First-principles data

[r2SCAN] Na₂W₃Mo₃Se₆ (space group P6̄, #174): formation energy from the elements = -0.65 eV/atom